Calculated properties

At the Stillinger-Weber (force field) level, wurtzite CdSe [P6_3mc, No. 186] ((10-10)-plane biaxial strain: -1%) shows a strain energy per atom of 1.899 meV per atom and a direction-averaged in-plane stress σip (positive for tension) of -1.109 GPa.
According to r2SCAN, ordered Mg0.4Zn0.6S0.8Te0.2 [R3m, No. 160] ((0001)-plane biaxial strain: -0.75%) has a strain energy per atom of 0.964 meV per atom and a direction-averaged in-plane stress σip (positive for tension) of -0.924 GPa.
At the r2SCAN+D3(BJ)-ATM level, HgZnCdSe3 [Cc] (+2% uniaxial strain along [010]) shows a strain energy per atom of 1.680 meV per atom and a tension-positive uniaxial stress of 1.018 GPa.
At the PET-OMAD-S (machine-learned potential) level, In4GaAs5 [Imm2] (-2% uniaxial strain along [100]) shows a strain energy per atom of 2.456 meV per atom and a tension-positive uniaxial stress of -1.472 GPa.
At the r2SCAN+D3(BJ) level, Ag2ZrCl6 [R-3, No. 148] ((0001)-plane biaxial strain: +2%) shows a strain energy per atom of 2.172 meV per atom and a direction-averaged in-plane stress σip (positive for tension) of 0.688 GPa.
According to Hartree-Fock, ordered InAs0.25P0.25Sb0.5 [I-4, No. 82] (uniaxially strained by +2% along [001], zero transverse strain) has a strain energy per atom of 4.130 meV per atom and a tension-positive uniaxial stress of 2.055 GPa.
According to PBEsol, ordered Cd0.2Hg0.4Zn0.4Se [R3m, No. 160] ((0001)-plane biaxial strain: +2.4%) has a strain energy per atom of 8.209 meV per atom and a direction-averaged in-plane stress σip (positive for tension) of 2.073 GPa.
According to r2SCAN, HP-Bi2O3 (+1.6% biaxial strain parallel to (0001), zero out-of-plane strain) has a strain energy per atom of 2.781 meV per atom and a direction-averaged in-plane stress σip (positive for tension) of 1.666 GPa.
At the r2SCAN level, Ca3SeC3 [P-6m2, No. 187] (uniaxially strained by -2.25% along [0001], zero transverse strain) shows a strain energy per atom of 4.154 meV per atom and a tension-positive uniaxial stress of -3.148 GPa.
According to TM, LiIn2SbTe2 [I-4m2, No. 119] ((110)-plane biaxial strain: -1.5%) has a strain energy per atom of 1.847 meV per atom and a direction-averaged in-plane stress σip (positive for tension) of -0.551 GPa.
According to AM05, wolframite InTaO4 ([100]–[010] shear strain: +4.5%) has a strain energy per atom of 5.122 meV per atom and a τ of 2.981 GPa.
At the PET-MAD-S 1.6 (machine-learned potential) level, LiAuH2 [R-3m, No. 166] (uniaxial [0001] strain of +1.5%) shows a strain energy per atom of 0.652 meV per atom and a tension-positive uniaxial stress of 1.257 GPa.
At the r2SCAN+D3(BJ) level, BeGaAlSe4 [I-4, No. 82] ((001)-plane biaxial strain: +0.8%) shows a strain energy per atom of 0.731 meV per atom and a direction-averaged in-plane stress σip (positive for tension) of 0.655 GPa.
At the r2SCAN level, 4H-SiC (uniaxial [11-20] strain of +1.6%) shows a strain energy per atom of 3.975 meV per atom and a tension-positive uniaxial stress of 7.709 GPa.
At the r2SCAN+rVV10 level, beta-Si3N4 [P6_3/m, No. 176] ((0001)-plane biaxial strain: +1.5%) shows a strain energy per atom of 8.215 meV per atom and a direction-averaged in-plane stress σip (positive for tension) of 8.664 GPa.
At the PBEsol level, monoclinic HfO2 [P21/c] (-1% biaxial strain in the (010) plane) shows a strain energy per atom of 2.098 meV per atom and a direction-averaged in-plane stress σip (positive for tension) of -2.704 GPa.